MnLi₂N₂ in P3̄m1
functional: DFT (PBEsol)
largest spin moment on one atom: 2.491 μB

Mn2SbNbO7 in Ima2
functional: PBE+U
largest spin moment on one atom: 4.610 μB

Co₃Rh₄LaO₁₂ in Im3̄
functional: DFT (r2SCAN)
largest spin moment on one atom: 1.870 μB

NiNaKF₄ in Fmm2, -1.5% biaxial strain in the (001) plane
functional: DFT (PBE)
largest spin moment on one atom: 1.576 μB
energy relative to the unstrained cell: 2.850 meV/atom
mean in-plane stress, positive in tension: -1.786 GPa